First-principles data

According to rev-vdW-DF2, N2H4* on Ir(111) at an acac precoverage of 3.1 nm⁻² (1.61 nm² cell, acac: acetylacetonate) (remark: the layer rearranges into a higher form than its reference, and a lower one may exist; the layer has a lower arrangement that the search missed; the search may have missed a lower arrangement of the layer) has a shortest adsorbate-to-substrate N–Ir bond distance of 2.10 angstrom, a r_max(N–H), adsorbate-internal bonds of 1.05 angstrom and a nitrogen–nitrogen bond length in the adsorbate of 1.47 angstrom.